rhombohedral strontium copper silicide SrCu2Si(10-11) slab (R-3m), top layer half a plane of Si, then Cu / DFT (r2SCAN) / outward displacement of the outermost Si atoms relative to the slab centre -0.25 Å
rhombohedral magnesium nickel oxide MgNi4O8(10-11) slab (R-3m), top layer 2 O, then 2 Ni, from the bulk band edges / hybrid DFT (HSE06) / IP 8.40 eV